1. gaseous ZnMe(dmae), name: (2-dimethylaminoethoxo)(methyl)zinc: binary-encounter-Bethe (BEB) theory on G0W0 levels//ωB97X-D3(BJ) (remark: not checked against measurements) total electron-impact ionization cross section at 10 eV 0.232 Å², total electron-impact ionization cross section at 12 eV 0.997 Å², total electron-impact ionization cross section at 15 eV 2.76 Å², total electron-impact ionization cross section at 20 eV 6.90 Å², total electron-impact ionization cross section at 30 eV 13.3 Å², total electron-impact ionization cross section at 50 eV 19.2 Å²
2. gaseous HNsBu2, name: di-sec-butylamine: binary-encounter-Bethe (BEB) theory on G0W0 levels//ωB97X-D3(BJ) (remark: not checked against measurements) total electron-impact ionization cross section at 10 eV 0.219 Å², total electron-impact ionization cross section at 12 eV 0.629 Å², total electron-impact ionization cross section at 15 eV 3.11 Å², total electron-impact ionization cross section at 20 eV 9.04 Å², total electron-impact ionization cross section at 30 eV 17.8 Å², total electron-impact ionization cross section at 50 eV 24.8 Å²
3. gaseous CH2Cl, name: chloromethyl radical: binary-encounter-Bethe (BEB) theory on G0W0 levels//ωB97X-D3(BJ) (remark: not checked against measurements) total electron-impact ionization cross section at 10 eV 0.0906 Å², total electron-impact ionization cross section at 12 eV 0.269 Å², total electron-impact ionization cross section at 15 eV 0.930 Å², total electron-impact ionization cross section at 20 eV 2.34 Å², total electron-impact ionization cross section at 30 eV 4.38 Å², total electron-impact ionization cross section at 50 eV 6.01 Å²
4. gaseous IrCl(CO)3, name: tricarbonylchloroiridium: binary-encounter-Bethe (BEB) theory on Hartree-Fock orbitals with an ωB97M-V threshold (remark: not checked against measurements) total electron-impact ionization cross section at 10 eV 0.118 Å²
5. gaseous InF(NH2), name: amidofluoroindium: binary-encounter-Bethe (BEB) theory on G0W0 levels//ωB97X-D3(BJ) (remark: not checked against measurements) total electron-impact ionization cross section at 10 eV 0.0963 Å², total electron-impact ionization cross section at 12 eV 0.452 Å², total electron-impact ionization cross section at 15 eV 1.26 Å², total electron-impact ionization cross section at 20 eV 2.85 Å², total electron-impact ionization cross section at 30 eV 5.14 Å², total electron-impact ionization cross section at 50 eV 7.49 Å²
6. gaseous AlMe3(NH3), name: amminetrimethylaluminium: binary-encounter-Bethe (BEB) theory on G0W0 levels//ωB97X-D3(BJ) (remark: not checked against measurements) total electron-impact ionization cross section at 10 eV 0.241 Å², total electron-impact ionization cross section at 12 eV 1.01 Å², total electron-impact ionization cross section at 15 eV 3.17 Å², total electron-impact ionization cross section at 20 eV 7.14 Å², total electron-impact ionization cross section at 30 eV 12.6 Å², total electron-impact ionization cross section at 50 eV 16.6 Å²
7. gaseous NbOCl, name: chlorooxoniobium: binary-encounter-Bethe (BEB) theory on Hartree-Fock orbitals with an ωB97M-V threshold (remark: not checked against measurements) total electron-impact ionization cross section at 10 eV 0.271 Å², total electron-impact ionization cross section at 12 eV 0.622 Å²
8. gaseous VI2, name: vanadium diiodide: binary-encounter-Bethe (BEB) theory on G0W0 levels//ωB97X-D3(BJ) (remark: not checked against measurements) total electron-impact ionization cross section at 10 eV 0.0309 Å², total electron-impact ionization cross section at 12 eV 1.80 Å², total electron-impact ionization cross section at 15 eV 4.76 Å², total electron-impact ionization cross section at 20 eV 8.32 Å², total electron-impact ionization cross section at 30 eV 12.4 Å², total electron-impact ionization cross section at 50 eV 14.5 Å²
9. gaseous PtF, name: platinum monofluoride: binary-encounter-Bethe (BEB) theory on Hartree-Fock orbitals with an ωB97M-V threshold (remark: not checked against measurements; its ionization threshold is unsure) total electron-impact ionization cross section at 10 eV 0.00315 Å², total electron-impact ionization cross section at 12 eV 0.303 Å²
10. gaseous Si(SH)3, name: tris(sulfanyl)silicon: binary-encounter-Bethe (BEB) theory on G0W0 levels//ωB97X-D3(BJ) (remark: not checked against measurements) total electron-impact ionization cross section at 10 eV 0.308 Å², total electron-impact ionization cross section at 12 eV 1.43 Å², total electron-impact ionization cross section at 15 eV 3.97 Å², total electron-impact ionization cross section at 20 eV 8.12 Å², total electron-impact ionization cross section at 30 eV 13.2 Å², total electron-impact ionization cross section at 50 eV 16.3 Å²
11. gaseous Co(O)H2, name: dihydridooxocobalt: binary-encounter-Bethe (BEB) theory on Hartree-Fock orbitals with an ωB97M-V threshold (remark: not checked against measurements; a species has a lower, rearranged form) total electron-impact ionization cross section at 10 eV 0.00528 Å², total electron-impact ionization cross section at 12 eV 0.127 Å²
12. gaseous AlMe(CF3), name: methyl(trifluoromethyl)aluminium: binary-encounter-Bethe (BEB) theory on G0W0 levels//ωB97X-D3(BJ) (remark: not checked against measurements) total electron-impact ionization cross section at 10 eV 0.205 Å², total electron-impact ionization cross section at 12 eV 0.536 Å², total electron-impact ionization cross section at 15 eV 1.25 Å², total electron-impact ionization cross section at 20 eV 3.32 Å², total electron-impact ionization cross section at 30 eV 6.81 Å², total electron-impact ionization cross section at 50 eV 9.99 Å²
13. gaseous ScEtCl2, name: dichloro(ethyl)scandium: binary-encounter-Bethe (BEB) theory on G0W0 levels//ωB97X-D3(BJ) (remark: not checked against measurements) total electron-impact ionization cross section at 10 eV 0.0678 Å², total electron-impact ionization cross section at 12 eV 0.506 Å², total electron-impact ionization cross section at 15 eV 2.83 Å², total electron-impact ionization cross section at 20 eV 6.80 Å², total electron-impact ionization cross section at 30 eV 12.0 Å², total electron-impact ionization cross section at 50 eV 16.0 Å²
14. gaseous AgCl, name: silver monochloride: binary-encounter-Bethe (BEB) theory on G0W0 levels//ωB97X-D3(BJ) (remark: not checked against measurements) total electron-impact ionization cross section at 10 eV 0.00561 Å², total electron-impact ionization cross section at 12 eV 0.759 Å², total electron-impact ionization cross section at 15 eV 2.12 Å², total electron-impact ionization cross section at 20 eV 4.34 Å², total electron-impact ionization cross section at 30 eV 7.13 Å², total electron-impact ionization cross section at 50 eV 9.23 Å²
15. gaseous Cp, name: cyclopentadienyl radical: binary-encounter-Bethe (BEB) theory on Hartree-Fock orbitals with an ωB97M-V threshold (remark: not checked against measurements) total electron-impact ionization cross section at 10 eV 0.353 Å²
16. gaseous ZnMe2, name: dimethylzinc: binary-encounter-Bethe (BEB) theory on G0W0 levels//ωB97X-D3(BJ) (remark: not checked against measurements) total electron-impact ionization cross section at 10 eV 0.0665 Å², total electron-impact ionization cross section at 12 eV 0.419 Å², total electron-impact ionization cross section at 15 eV 1.42 Å², total electron-impact ionization cross section at 20 eV 3.55 Å², total electron-impact ionization cross section at 30 eV 6.60 Å², total electron-impact ionization cross section at 50 eV 9.09 Å²